Calculated properties

Al6SnO11 in C2/m
functional: DFT (r2SCAN)
bulk modulus B_0: 175 GPa

ZnPo in F-43m
functional: hybrid DFT (HSE06)
remark: without spin-orbit coupling
calculated electronic band gap: 0.54 eV